Simulation summary

| Compound | Space group | Theory | Remark | Result | experiment |
|---|---|---|---|---|---|
| ordered Hf0.25Zr0.75O2 | I-42m, no. 121 | PBEsol | - | strong optical absorption onset E_onset at 10 μm⁻¹ 4.483 eV; 589 nm reflectivity 17.60 %; index of refraction n for 589 nm light 2.446; extinction coefficient k at 589 nm 0.000; index of refraction n for 193 nm light 2.699; extinction coefficient k at 193 nm 1.024 | - |
| Ti3Fe4Ga | P4/mmm | PBEsol | doubtful: two programs disagree under PBEsol | index of refraction n for 589 nm light 4.704; extinction coefficient k at 589 nm 3.924; extinction coefficient k at 193 nm 2.390 | - |
| Na3Ba3Sb2Bi | P-62m | PET-OMat-S (machine-learned potential) | - | elastic modulus C44 19.93 GPa; Hill-averaged Poisson ratio 0.230; longitudinal sound velocity vl (polycrystalline) 3.096 km/s; isotropic aggregate VS 1.833 km/s; θD from elastic constants 181.9 K | - |
| Nb3HfO8 | Pmmm, no. 47 | LAK | - | density of states N(E) averaged over approximately EF ± 0.4 eV 0.407 states/eV per atom | - |
| Ba4Zn6TlCdSn8 | I-42m, no. 121 | HSE03 | - | theoretical VBM–CBM gap 0.0 eV | - |
| Mg6TiO8 | Fm-3m, no. 225 | r²SCAN | - | ΔEf -3.1 eV atom⁻¹ | - |
| CuAl2O4 | Fd-3m | r²SCAN | - | lattice parameter a 8.072 Å; volumetric mass density 4.585 g/cm³; mean distance to the closest neighbouring atom 1.914 Å; shortest Al nearest-neighbour distance 1.908 Å; longest Al–X distance (X = first-shell neighbor) 1.908 Å | a = 8.086 Å (cubic spinel, 298 K), density 4.55 g/cm³ (spinel, X-ray density) |
| GdC2 | C2/m, no. 12 | HSE06 | - | bulk modulus B0 113 GPa | - |